Simulation summary

low-density a-InGaZnO4 (ρ = 4.75 g/cm³), Ga atom (bonded to 4 O at 1.83 to 1.90 Å), melt-quench model no. 7, without defects
functional: r²SCAN
remark: such values missed their lab check; a learned potential made the glass
quadrupole coupling C_Q of ⁷¹Ga: -18.2 MHz
field-gradient asymmetry η: 0.89

amorphous In-Ga-Zn oxide (In:Ga:Zn = 1:3:2), Ga atom (bonded to 4 O at 1.84 to 1.86 Å), defect-free, quenched sample 4
functional: r²SCAN with semicore states
remark: such values missed their lab check; a learned potential made the glass
quadrupole coupling C_Q of ⁷¹Ga: 7.7 MHz

amorphous phase of In-Ga-Zn-O with 1:3:6 cation stoichiometry, Ga atom (with a share of the trapped electrons; neighbours O at 1.86, 1.91 and 1.95 Å; nearest metal In at 2.60 Å; 2.54 Å from the defect) at an O vacancy holding one H (charge -1; as H on metal; the missing O was bonded to 2 In, 1 Ga and 1 Zn; nearest metals In at 2.0 Å, Zn at 2.0 Å, Ga at 2.5 Å, In at 2.6 Å and Zn at 3.1 Å)
functional: HSE06 on r²SCAN geometries
remark: such values missed their lab check; a learned potential made the glass; the structure isn't a minimum in HSE06; metals trap two of the electrons, and in HSE06 such forms are almost never as stable as charge +1; includes a lasting rearrangement of the glass; the sign means little, as η is near 1
quadrupole coupling C_Q of ⁷¹Ga: -21.8 MHz
field-gradient asymmetry η: 0.94

amorphous phase of In-Ga-Zn-O with 1:1:2 cation stoichiometry, Ga atom (neighbours O at 1.87, 1.95, 1.95 and 1.98 Å; H at 1.72 Å; nearest metal Zn at 2.90 Å; 1.72 Å from the defect) at interstitial H (charge -1; as H on metal; nearest metals Ga at 1.7 Å, In at 1.9 Å, Zn at 2.7 Å, In at 3.1 Å and Zn at 3.2 Å)
functional: HSE06 on r²SCAN geometries
remark: such values missed their lab check; a learned potential made the glass; usually not the lowest form at this charge
quadrupole coupling C_Q of ⁷¹Ga: 16.8 MHz
field-gradient asymmetry η: 0.48

amorphous phase of In-Ga-Zn-O with 2:2:1 cation stoichiometry, Ga atom (bonded to 4 O at 1.81 to 1.88 Å) (the higher in coupling of 2 such), melt-quench model no. 6, without defects
functional: r²SCAN with semicore states
remark: such values missed their lab check; a learned potential made the glass; the sign means little, as η is near 1
quadrupole coupling C_Q of ⁷¹Ga: -14.9 MHz

amorphous Ga2O3, Ga atom (bonded to 5 O; 3.05 Å from the defect) at an O vacancy holding one H (charge +1; as H on metal; the missing O was bonded to 3 Ga; nearest metals Ga at 1.8 Å, Ga at 2.0 Å, Ga at 2.3 Å, Ga at 3.1 Å and Ga at 3.2 Å)
functional: HSE06 on r²SCAN geometries
remark: such values missed their lab check; a learned potential made the glass
quadrupole coupling C_Q of ⁷¹Ga: -13.5 MHz

amorphous In-Ga-Zn oxide (In:Ga:Zn = 2:1:1), Ga atom (bonded to 5 O; to 4 O without the defect; 3.75 Å from the defect) at an O vacancy (charge +2; the missing O was bonded to 2 In and 1 Ga; nearest metals In at 2.2 Å, Ga at 2.9 Å, Zn at 3.2 Å, In at 3.4 Å and Ga at 3.8 Å)
functional: r²SCAN
remark: such values missed their lab check; a learned potential made the glass; the sign means little, as η is near 1
quadrupole coupling C_Q of ⁷¹Ga: -16.2 MHz
field-gradient asymmetry η: 0.90

amorphous Ga-Zn oxide (Ga:Zn = 1:1), Ga atom (bonded to 4 O at 1.80 to 1.91 Å), defect-free, quenched sample 2
functional: LAK on r²SCAN geometries
remark: such values missed their lab check; a learned potential made the glass
quadrupole coupling C_Q of ⁷¹Ga: -21.3 MHz

Ga-Zn-O in the amorphous phase (Ga:Zn at. ratio 2:1), Ga atom (bonded to 5 O; 3.36 Å from the defect) at interstitial H (charge +1; as a hydroxyl; nearest metals Ga at 2.4 Å, Zn at 2.5 Å, Zn at 2.5 Å, Ga at 2.7 Å and Ga at 2.8 Å)
functional: LAK on r²SCAN geometries
remark: such values missed their lab check; a learned potential made the glass
quadrupole coupling C_Q of ⁷¹Ga: -7.0 MHz

amorphous In-Ga oxide (In:Ga = 1:5), Ga atom (bonded to 5 O at 1.88 to 1.93 Å), defect-free, quenched sample 1
functional: r²SCAN
remark: such values missed their lab check; a learned potential made the glass
quadrupole coupling C_Q of ⁷¹Ga: -12.3 MHz
field-gradient asymmetry η: 0.74

In-Ga-O in the amorphous phase (In:Ga at. ratio 1:1), Ga atom (bonded to 4 O at 1.81 to 1.88 Å), melt-quench model no. 4, without defects
functional: HSE06 on r²SCAN geometries
remark: such values missed their lab check; a learned potential made the glass
quadrupole coupling C_Q of ⁷¹Ga: 23.3 MHz